WMoGe2Si2 (Amm2)
functional: PET-OMat-S (machine-learned potential)
bulk elastic modulus: 181 GPa

HfZrTi4N6 (No. 12)
functional: MACE-MPA-0 (machine-learned potential)
Voigt–Reuss–Hill shear modulus: 131.0 GPa
Hill-averaged Young's modulus: 335.2 GPa
Poisson's ratio (Voigt–Reuss–Hill average): 0.279
polycrystalline P-wave velocity: 7.701 km/s
polycrystalline transverse sound velocity: 4.263 km/s
Debye temperature from elastic constants: 646.5 K

NiAuCu2In2(11-20) slab (No. 156), 6.6 Å film
functional: GGA-PBEsol
average nearest-neighbor distance: 2.626 Å
z_max − z_min of the slab's atomic positions: 4.857 Å
minimum atomic pair distance r_min: 2.547 Å

InGa2As2Sb (P3m1), neutral Sb vacancy, 24-atom cell, from the pure elements
functional: GGA-PBE
remark: doubtful: it includes the strain energy of another functional's geometry
E_f: 1.70 eV